Calculated properties

| crystal | system | theory | remark | result |
|---|---|---|---|---|
| a free-standing (001) film of 6 cation layers cut from monoclinic (P21/c) ZrO2 | with 1 × (O replaced by NH) on each face per 27 Å² cell | r2SCAN+rVV10 | not checked against measurements | surface formation energy (mean of both faces, relative to the crystal and free NH3 and H2O at 0 K) 2.50 J/m²; relative energy ΔE with the bulk m-phase (P21/c) and isolated NH3 and H2O at 0 K as reference states 697.1 meV per cation; reaction energy relative to the bare film per O replaced by NH, with NH3 consumed and H2O released (negative if favorable) 1.124 eV |
| free-standing (110) slab of polar orthorhombic (Pca21) Hf0.5Zr0.5O2 with 8 cation layers | c as the polar axis, Hf and Zr alternating plane by plane, 1 O removed from each face of the 37 Å² slab cell with 2 F added for each one | PBEsol on r2SCAN+rVV10 geometries | not checked against measurements | surface formation energy (mean of both faces, relative to the crystal and free HF and H2O at 0 K) 0.34 J/m²; relative energy ΔE with the bulk m-phase (P21/c) and isolated HF and H2O at 0 K as reference states 152.0 meV per cation; energy of the parent bulk crystal relative to the bulk monoclinic (P21/c) phase 55.8 meV per cation; reaction energy relative to the bare film per O replaced by 2 F, consuming HF and releasing H2O (negative if favorable) -2.886 eV; unsigned vacuum potential jump ΔV_vac between opposite faces 0.00 eV |
| freestanding HfO2 thin film with (111) surfaces and 5 cation layers derived from the cubic P-43m structure | at -3% biaxial strain, bare, held to its symmetry | PBEsol on r2SCAN+rVV10 geometries | not checked against measurements; keeps its phase only while its symmetry is held | surface formation energy (mean of both faces, relative to the equally strained crystal) 0.91 J/m²; relative energy (unstrained monoclinic P21/c bulk taken as zero) 437.1 meV per cation; vacuum level difference between the polar faces (positive minus negative) -0.53 eV |